First-principles data

- RuMnGe [P6̄2m]: r2SCAN elastic constant (C11) 293 GPa, elastic constant (C12) 140 GPa, elastic constant (C13) 129 GPa, elastic constant (C33) 198 GPa, elastic constant (C44) 103 GPa
- Pt₂CeSi₂ [P4/nmm]: r2SCAN mean Bader basin volume (Ce) 19.2 Å³, mean Bader basin volume (Pt) 23.0 Å³, mean Bader basin volume (Si) 12.0 Å³
- ZnRhZrHf [P4mm]: r2SCAN volume 17.8 Å³ per atom
- PtMg [P4/mmm]: r2SCAN field gradient Vzz (Mg) 0.33 ×10²¹ V/m², field gradient's asymmetry (Mg) 0.00, quadrupole coupling size (Mg) 1.60 MHz, highest NQR line (Mg) 0.480 MHz